DFT results

Calculations on SrNi4O8 (space group R-3m) (start: r²SCAN) with DFT (r²SCAN) yield a r²SCAN bandgap before the G₀W₀ correction of 0.29 eV.
Calculations on the Mg interstitial in Cd3BeTe4 (space group P-43m) with the study of a defect in DD-RSH-CAM (with r²SCAN+rVV10's lattice and size correction) yield a DD-RSH-CAM donor transition level below the conduction band minimum of 0.39 eV and a deepest defect level from the nearest band edge (DD-RSH-CAM) of 0.39 eV.
Calculations on the (103) surface plane of MgZnSn2As4 (space group I-4) with r²SCAN yield a γ_surf of 0.73 J/m².
Calculations on YNiZn (space group P-62m) with r²SCAN yield a crystallographic density D_x of 6.69 g cm⁻³, an energy relative to competing phases of 11 meV atom⁻¹, an atomisation energy per atom of 3.83 eV atom⁻¹ and a Fermi-level density of states of 0.75 per eV per atom.